Within MACE-MPA-0 (machine-learned potential), SrCa₂Pd₉ [R3̄m] is found to have a bulk modulus of 91 GPa.
Zr₂WSi₂ [P4/mbm] was studied in MACE-MPA-0 (machine-learned potential), where its bulk modulus equals 175 GPa.
Within r2SCAN, Mg5Ag6In [Immm] is found to have a bulk modulus of 74 GPa.
CaCuAuGeS4 [C2] was studied in PET-OMAD-S+D3(BJ) (machine-learned potential), where its bulk modulus equals 58 GPa.
Within MACE-MPA-0 (machine-learned potential), antiperovskite Co₄N is found to have a bulk modulus of 211 GPa.
MoCo3Si5 [I-4m2] was studied in PBEsol, where its bulk modulus equals 202 GPa.
Na₂CdGeS₄ [I4̄2m] was studied in PET-MAD-S 1.6 (machine-learned potential), where its bulk modulus equals 40 GPa.
Ga2Si2Se7 [C2/m] was studied in r2SCAN, where its bulk modulus equals 44 GPa.
CrW3C2N2 [P-6m2] was studied in MACE-MPA-0 (machine-learned potential), where its bulk modulus equals 424 GPa.
Within MACE-MPA-0 (machine-learned potential), MnPd₆Au₂ [C2/m] is found to have a bulk modulus of 141 GPa.
SrNiIn [Pnma] was studied in MACE-MPA-0 (machine-learned potential), where its bulk modulus equals 44 GPa.
Within HSE06, YRu [Pm3̄m] is found to have a bulk modulus of 121 GPa.
CaInBr₃ [R3m] was studied in PBEsol, where its bulk modulus equals 18 GPa.
AsFBr2 [Cm] (on the lattice of AsFCl2) was studied in rev-vdW-DF2, where its bulk modulus equals 17 GPa.
Pd₆Ni [C2/m] was studied in MACE-MPA-0 (machine-learned potential), where its bulk modulus equals 152 GPa.
Within PBEsol, VIrGe [P-42m] (on the lattice of TaIrGe) is found to have a bulk modulus of 116 GPa.